Calculated properties

pristine TiN(100), reaction C5HF6O2* + H2 → Hhfac + H* at a full inhibitor layer of hexafluoroacetylacetone (enol) (bound by Hhfac → C5HO2F6* + ½ H2; 2.8 per nm²), A = 1.78 nm² per cell | rev-vdW-DF2//r²SCAN+rVV10 (remark: r2SCAN+rVV10 missed its lab check on layers' densities and losses; a higher saddle may lie on the way; an unconfirmed saddle; its electronic state is in doubt) | barrier height measured from the adsorbed state: 1.58 eV | TS energy relative to separated reactants: 1.41 eV
Ru(0001)-(2×2)-O (0.25 ML, hcp sites), reaction HfCl4 → HfCl3* + Cl* at a full inhibitor layer of (dimethylamino)trimethylsilane (bound by SiMe3(NMe2) → SiC3H9* + C2H6N*; 1.1 per nm²), less one molecule per cell,, 10 Pa gas pressure, 1.76 nm² cell | transition-state theory on rev-vdW-DF2//r²SCAN+rVV10 (remark: not checked against measurements; the product can fall back, so it assumes a further step that takes 1 s; with estimated vibrations) | log10 of net reaction events per site per second at 150 °C, disregarding competing reactions: -2.8 | log10 of net reaction events per site per second at 250 °C, disregarding competing reactions: -2.2 | log10 of net reaction events per site per second at 350 °C, disregarding competing reactions: -1.8
(-111) facet of monoclinic HfO₂ bearing 2.3 terminal and 2.3 bridging hydroxyl (OH) groups per square nanometer, reaction BuSH → SBu* + H* (by S-H scission; BuSH = butanethiol), A = 1.31 nm² per cell | rev-vdW-DF2//r²SCAN+rVV10 (remark: not checked against measurements) | ΔEr for forming the adsorbed products from the non-interacting reactants: -0.99 eV
amorphous MoO3 with 4.1 OH per nm² (a model of molybdenum's native oxide), reaction [C4H9O3P]H* + Ru(EtCp)2 → [C4H9O3P]Ru(EtCp)* + EtCpH (Ru(EtCp)2 = bis(ethylcyclopentadienyl)ruthenium) at a full inhibitor layer of butylphosphonic acid (bound by BuPO3H2 + OH* → PC4H10O3* + H2O; 3.4 per nm²), 1.46 nm² cell | r²SCAN+rVV10 (remark: not checked against measurements; its electronic state is in doubt; may be too low, as electrons probably enter the slab's coarsely sampled conduction band; one patch of a glass that a learned potential made) | TS energy relative to separated reactants: 1.81 eV | barrier height measured from the adsorbed state: 2.57 eV | E(separated products) − E(separated reactants): 2.28 eV
bare Cu(111) slab, reaction TiBr4 → TiBr3* + Br* at a full inhibitor layer of aniline (bound by aniline → C6H6N* + ½ H2; 5.4 per nm²), less one molecule per cell,, 10 Pa gas pressure, 1.48 nm² cell | transition-state theory on rev-vdW-DF2//r²SCAN+rVV10 (remark: not checked against measurements; an inhibitor lifts off the surface, over an unknown barrier; from a constrained structure, not a true saddle; includes a rearrangement of the surface; the inhibitors move aside, over an unknown barrier; the top may be a constrained point on the way into the layer; with estimated vibrations) | base-10 logarithm of the unimolecular rate constant from the adsorbed state in s⁻¹ at 400 °C: 5.5
a-SiO₂ with a surface OH coverage of 4.1 per nm², reaction C10H23OSi* + H* → C10H24OSi at a full inhibitor layer of (dimethylamino)dimethyl(octyl)silane (bound by SiMe2(nOct)(NMe2) + H* → SiC10H23* + C2H7N; 2.8 per nm²), A = 1.45 nm² per cell | transition-state theory on rev-vdW-DF2//r²SCAN+rVV10 (remark: r2SCAN+rVV10 missed its lab check on layers' densities and losses; one patch of a glass that a learned potential made; the slab has a lower form; with estimated vibrations) | Ea,des of the gaseous product at 250 °C (Arrhenius): 1.04 eV | 250 °C desorption rate constant of the gaseous product, as log10(k/s⁻¹): 9.4
bare W(110) slab, reaction HfI4 → HfI4* (between the inhibitors) at a full inhibitor layer of (dimethylamino)trimethylsilane (bound by SiMe3(NMe2) → SiC5H14N* + ½ H2; 2.0 per nm²), 10 Pa gas pressure, 1.48 nm² cell | transition-state theory on rev-vdW-DF2//r²SCAN+rVV10 (remark: not checked against measurements; from a constrained structure, not a true saddle; other bonds change too; the inhibitors move aside, over an unknown barrier; the top may be a constrained point on the way into the layer; with estimated vibrations) | log10 of net reaction events per site per second at 150 °C, disregarding competing reactions: 0.3 | log10 of net reaction events per site per second at 250 °C, disregarding competing reactions: -0.1 | log10 of net reaction events per site per second at 350 °C, disregarding competing reactions: -0.3
(0001) surface of wurtzite CoO bearing 5.7 bridging OH groups per square nanometre, representing cobalt native oxide, reaction Ru(tmm)(CO)3 → Ru(tmm)(CO)2* + CO (Ru(tmm)(CO)3 = tricarbonyl(trimethylenemethane)ruthenium) at a full inhibitor layer of aniline (bound by aniline + OH* → C6H6N* + H2O; 3.6 per nm²), A = 1.40 nm² per cell | optB88-vdW//r²SCAN+rVV10 (remark: not checked against measurements; this method nearly closes the oxide's gap) | ΔEr for forming the adsorbed products from the non-interacting reactants: 1.45 eV | E(separated products) − E(separated reactants): 1.48 eV